Calculated properties

Ca₂CuAu₃Al₄ in P4̄m2 | DFT (r2SCAN) | resistivity times mean free path along worst axis 39.2 ×10⁻¹⁶ Ω m²
C₁₈H₁₃BrS in P1̄ | r2SCAN+rVV10 | electron density of states mass 9.2 m_e | effective density of conduction states at 300 K 7.1e+20 per cm³ | distance to the next conduction band 0.06 eV | hole mass 7.4 m_e | hole density of states mass 6.2 m_e | effective density of valence states at 300 K 3.9e+20 per cm³
La3Au8Al3 in C2/m | DFT (r2SCAN) | plasma frequency 3.42 eV | rms Fermi velocity 4.42 ×10⁵ m/s | resistivity times mean free path 20.1 ×10⁻¹⁶ Ω m² | lowest plasma frequency 2.67 eV | highest plasma frequency 4.27 eV | resistivity times mean free path along best axis 13.6 ×10⁻¹⁶ Ω m²
Ni₂IrCu in Cmmm | DFT (r2SCAN) | field gradient Vzz (Ni) -3.33 ×10²¹ V/m² | field gradient's asymmetry (Ni) 0.44 | quadrupole coupling size (Ni) 13.1 MHz | highest NQR line (Ni) 6.74 MHz | field gradient Vzz (Cu) 1.06 ×10²¹ V/m² | field gradient's asymmetry (Cu) 0.62